Simulation summary

Ga3BN4 (Pmn21, orthorhombic) / DFT-r2SCAN / ε(0) 10.0